Simulation summary

C2N2Se (Pbca) by N12 (remark: doubtful: the result may have an error that comes from the set-up or the analysis) -> electron effective mass m* 1.53 m_e
β-Mg2V2O7, uniaxially strained by +0.5% along [010] by HISS (remark: doubtful: the cell isn't fully relaxed) -> electron effective mass m* 4.64 m_e